Simulation summary

When a (100)-oriented Mg2Cd3Se2Te3 surface in Imm2 (8.9 Å film) is calculated with HSE (remark: doubtful: the cells may differ in a second way, such as a distortion that only some of them made, so their differences needn't come from the stated change), the ionization potential (IP) is 6.00 eV.

We ran r²SCAN on a (001)-oriented NaRuBi2O6 surface in P21/c (4.0 Å film) (remark: not the ground state) and found that its ionization potential (IP) is 4.54 eV.

When a (001)-oriented YAgSe2 surface in P212121 (6.8 Å film) is calculated with HSE03, the ionization potential (IP) is 6.77 eV.

When the (11-20) surface of InAl3As4 in P3m1 (4.1 Å film) is calculated with r²SCAN, the ionization potential (IP) is 5.86 eV.

We ran r²SCAN on a (100)-oriented Zn2ZrF8 surface in C2/m (9.4 Å film) and found that its ionization potential (IP) is 8.50 eV.

We ran rVV10 on a sheet of Y2CI2 in P-3m1 (1 layer) and found that its ionization potential (IP) is 5.23 eV.

We ran HSE on a (110) film of Cs2Ga2As2O (about 8 Å thick (on the ordered crystal's own axes), with Tl for the outermost Cs) and found that its ionization potential (IP) is 4.90 eV.

We ran HSE12s on a (110)-oriented Ba2V2O7 surface in C2/m (18.5 Å film) and found that its ionization potential (IP) is 6.95 eV.